elementary step SiH$_4$* → SiH$_3$* + H* on the Si termination of tetragonal MoSi$_2$(112) at 12.1 nm⁻² O precoverage, in-plane cell area 1.24 nm²; rev-vdW-DF2 (remark: the layer has a lower arrangement that the search missed; the barrier may be too high, as the path starts above the reactants' lowest state; the surface itself rearranges; the layer rearranges into a higher form than its reference, and a lower one may exist; may include a further rebuilding of the surface); Si-H separation at the saddle point for the dissociating bond: 1.96 angstrom; TS imaginary mode frequency with a frozen slab (absolute value): 913 cm^-1; net QTAIM charge on the adsorbate in the transition state: -0.31 e; E$_{ZPE}$(TS) − E$_{ZPE}$(IS): -0.05 eV
H atom transfer from adsorbed SiH$_2$OCH(CH$_3$)$_2$ to the Si-terminated C54-TiSi$_2$(111) surface, leaving SiHOCH(CH$_3$)$_2$*; rev-vdW-DF2; Si-H separation at the saddle point for the dissociating bond: 1.91 angstrom; TS imaginary mode frequency with a frozen slab (absolute value): 434 cm^-1; net QTAIM charge on the adsorbate in the transition state: -0.29 e; E$_{ZPE}$(TS) − E$_{ZPE}$(IS): -0.08 eV
surface dissociation step SiH$_2$F* + * → SiHF* + H* on Ni/Si-terminated NiSi(111); rev-vdW-DF2; Si-H separation at the saddle point for the dissociating bond: 2.13 angstrom; TS imaginary mode frequency with a frozen slab (absolute value): 669 cm^-1; net QTAIM charge on the adsorbate in the transition state: -0.02 e; E$_{ZPE}$(TS) − E$_{ZPE}$(IS): -0.07 eV
surface dissociation step SiHCl* + * → SiCl* + H* on Co/Si-terminated CoSi(100); rev-vdW-DF2; Si-H separation at the saddle point for the dissociating bond: 2.40 angstrom; TS imaginary mode frequency with a frozen slab (absolute value): 348 cm^-1; net QTAIM charge on the adsorbate in the transition state: 0.12 e; E$_{ZPE}$(TS) − E$_{ZPE}$(IS): -0.05 eV
cleavage of the bond to H in SiHN(C(CH$_3$)(NCH(CH$_3$)$_2$))(CH(CH$_3$)$_2$)* yielding SiN(C(CH$_3$)(NCH(CH$_3$)$_2$))(CH(CH$_3$)$_2$)* and one H adatom on the Ni-terminated δ-Ni$_2$Si(100) slab (bulk axes b < a < c); rev-vdW-DF2 (remark: the surface itself rearranges); Si-H separation at the saddle point for the dissociating bond: 2.75 angstrom; TS imaginary mode frequency with a frozen slab (absolute value): 243 cm^-1; net QTAIM charge on the adsorbate in the transition state: 0.12 e; E$_{ZPE}$(TS) − E$_{ZPE}$(IS): -0.06 eV
loss of one H atom from adsorbed SiH$_4$ to the W(110) surface, leaving SiH$_3$* and H*; rev-vdW-DF2 (remark: it probably has a faster way to split); Si-H separation at the saddle point for the dissociating bond: 1.94 angstrom; TS imaginary mode frequency with a frozen slab (absolute value): 373 cm^-1; net QTAIM charge on the adsorbate in the transition state: -0.69 e; E$_{ZPE}$(TS) − E$_{ZPE}$(IS): -0.03 eV
the reaction SiH2Cl2* → SiHCl2* + H* on Cu(111); rev-vdW-DF2; Si-H separation at the saddle point for the dissociating bond: 1.94 angstrom; TS imaginary mode frequency with a frozen slab (absolute value): 527 cm^-1; net QTAIM charge on the adsorbate in the transition state: -0.21 e; E$_{ZPE}$(TS) − E$_{ZPE}$(IS): -0.06 eV
loss of one H atom from adsorbed SiH$_3$OH to the Mo(111) surface, leaving SiH$_2$OH* and H*; rev-vdW-DF2 (remark: it probably has a faster way to split); Si-H separation at the saddle point for the dissociating bond: 2.11 angstrom; TS imaginary mode frequency with a frozen slab (absolute value): 265 cm^-1; net QTAIM charge on the adsorbate in the transition state: -0.76 e; E$_{ZPE}$(TS) − E$_{ZPE}$(IS): -0.02 eV